r²SCAN gives an In atom (bonded to 6 O; 3.20 Å from the defect) at an O vacancy holding one H (charge -1; as H on metal; the missing O was bonded to 1 In and 3 Zn; nearest metals In at 1.4 Å, Zn at 2.2 Å, Zn at 2.4 Å, Zn at 3.0 Å and In at 3.2 Å) in amorphous-phase InGaZnO4 (remark: not checked against measurements; a learned potential made the glass; metals trap two of the electrons, and in HSE06 such forms are almost never as stable as charge +1; includes a lasting rearrangement of the glass; without the cell's charged background, about 0.2 eV higher per unit of positive charge; with the core hole its sign may differ) an initial-state In 1s binding-energy shift (relative to its element's mean in the defect-free film) of -0.11 eV and an initial-state In 1s binding-energy shift (relative to the same atom without the defect) of 0.12 eV.